Simulation summary

Sn3Ag4Ba2P in P-4m2 was studied in r2SCAN, where its a-axis lattice constant equals 4.819 Å, its c-axis length equals 11.09 Å, its mass density equals 7.046 g/cc, its mean nearest-neighbour distance equals 2.941 Å, its smallest first-neighbour distance of silver equals 2.750 Å and its distance from silver to the furthest atom in its first coordination sphere equals 2.803 Å.

CuPdSrAsSb in P4/nmm was studied in r2SCAN, where its a-axis lattice constant equals 4.554 Å, its c-axis length equals 10.15 Å, its mass density equals 7.165 g/cc and its mean nearest-neighbour distance equals 2.724 Å.

Y2H2BrI3 in P-3m1 (P-3m1 order with 20% unlike pairs) was studied in CAM-B3LYP, where its theoretical band gap equals 6.81 eV.

Within HSE06, Ge2N2O in Cmc2_1 (-1.5% uniaxial strain along [100]) is found to have a distance from oxygen to the furthest atom in its first coordination sphere of 1.747 Å and a mean transverse strain ε_trans of 0.306 %.

Within r2SCAN, SrAuO2 in C2/m (-1.5% uniaxial strain along [010], other dimensions held) (remark: doubtful) is found to have a hole effective mass mh* harmonically averaged over directions of 1.417 m₀.

Within r2SCAN, chromium monosilicide (CrSi) in P2_1/c (-3% uniaxial strain along [100]) is found to have an a-axis lattice constant of 4.336 Å, a length of lattice vector b of 4.472 Å, a c-axis length of 5.336 Å, a mass density of 5.752 g/cc, a mean nearest-neighbour distance of 2.347 Å and a smallest first-neighbour distance of silicon of 2.347 Å. Experiment gives unstrained CrSi (B20, P213) a density of 5.38 g/cm³.

Within BEEF-vdW, CuMnV10Si4 in I-42m is found to have a density of electronic states g(E) within roughly 0.4 eV on either side of the Fermi level of 0.790 states/eV per atom.

CdSc2CSn in P4/mmm was studied in MACE-MPA-0 (machine-learned potential), where its polycrystalline shear modulus in the Voigt-Reuss-Hill approximation equals 55.32 GPa, its polycrystalline Young's modulus (Hill) equals 135.6 GPa, its elastic stiffness coefficient c11 equals 148.2 GPa, its elastic stiffness coefficient c12 equals 53.97 GPa, its elastic stiffness coefficient c13 equals 41.80 GPa and its elastic stiffness coefficient c33 equals 168.7 GPa.